First-principles data

| compound | symmetry | theory | remark | mean Cu-site bond distance (CN = 4) [Å] |
|---|---|---|---|---|
| MgCd2Cu2O5 | #8 | DFT-PBEsol | not the ground state | 1.938 |
| Cu2Sn2P3Sb | #5 | DFT-r2SCAN | - | 2.334 |
| Sn2GeCuSe4 | #6 | r2SCAN+rVV10 | - | 2.401 |
| Cs2CaCu2S4 | #12 | DFT-r2SCAN | - | 2.311 |
| CuPdSn2S6 | Cm | r2SCAN+rVV10 | - | 2.348 |